We ran r2SCAN+rVV10 on Cs3Pm3NpS8 (space group R-3m, #166) and found that its mean Bader basin volume V_Bader of Cs is 37.1 Å^3, its mean Bader basin volume V_Bader of Pm is 18.7 Å^3, its mean Bader basin volume V_Bader of Np is 19.3 Å^3 and its mean Bader basin volume V_Bader of S is 33.9 Å^3.
We ran r2SCAN+U on EuNiB3O7 (space group Cmme, #67) and found that its mean Bader charge on europium atoms is 2.09 e, its mean Bader charge on nickel atoms is 1.36 e, its mean Bader charge on boron atoms is 2.43 e and its mean Bader charge on oxygen atoms is -1.53 e.
When Rb3NdAc2S6 (space group C2/m, #12) is calculated with r2SCAN+rVV10, the cell volume per atom is 31 Å^3/atom.
When Na3Ce2ScSe6 (space group C2/m, #12) is calculated with r2SCAN+rVV10, the effective mass mn* for electrons 7° away from [10−1] is 1.2 m_0 and the electron effective mass perpendicular to that direction is 0.83 m_0.
We ran r2SCAN+rVV10 on RbTlHfS3 (space group P21/m) and found that its Rb 4p orbital occupancy per atom is 6.0, its occupied Rb 4p band centre relative to the VBM is -10.83 eV, its Tl 6s orbital occupancy per atom is 1.8, its occupied Tl 6s band centre relative to the VBM is -4.30 eV, its Tl 6p orbital occupancy per atom is 1.1 and its Hf 5d orbital occupancy per atom is 2.6.
When C6H20N6O8Pt (space group P-1, #2) is calculated with r2SCAN+rVV10, the Pt 5d orbital occupancy per atom is 8.5, the occupied Pt 5d band centre relative to the VBM is -1.40 eV, the C 2p orbital occupancy per atom is 2.9, the occupied C 2p band centre relative to the VBM is -4.69 eV, the O 2p orbital occupancy per atom is 4.5 and the occupied O 2p band centre relative to the VBM is -3.65 eV.
When C5H6ClN3O (space group P21/c, #14) is calculated with r2SCAN+rVV10, the formation energy relative to the convex hull is 252 meV per atom, the cohesive energy per atom is 4.67 eV per atom and the ρ_calc is 1.66 g/cm³.
When KYSiSe4 (space group P21, #4) is calculated with HSE, the computed E_gap is 3.1 eV.
We ran r²SCAN on Y3PdPt2InSn2 (space group Amm2) and found that its imaginary dielectric function ε2 (interband only) at 3 eV is 16 and its imaginary dielectric function ε2 (interband only) at 5 eV is 7.9.
When G-Ce2Si2O7 is calculated with r2SCAN+U, the computed smallest direct band-gap energy Eg,dir is 1.76 eV.
We ran r²SCAN on Sr2MgNi2 (space group Immm) and found that its imaginary dielectric function ε2 (interband only) at 0.5 eV is 35, its imaginary dielectric function ε2 (interband only) at 0.75 eV is 35, its imaginary dielectric function ε2 (interband only) at 1 eV is 26, its imaginary dielectric function ε2 (interband only) at 1.25 eV is 20, its imaginary dielectric function ε2 (interband only) at 1.5 eV is 18 and its imaginary dielectric function ε2 (interband only) at 2 eV is 16.
When Tl3MoBr2Cl6 (space group P-1) is calculated with r2SCAN+U+rVV10, the electron effective mass m* is 1.70 m_0.